Calculated properties

With PET-MAD-S 1.6 (machine-learned potential), we obtain for SrMg2Ir4Si4 (I-42m) (-3% uniaxial strain along [100]) a cell volume per atom of 17.6 A^3/atom.

Calculations on Ni2Au3CuSn6 (P-31m) (-0.5% biaxial strain in the (0001) plane) with PBEsol yield a cell volume per atom of 19.4 A^3/atom.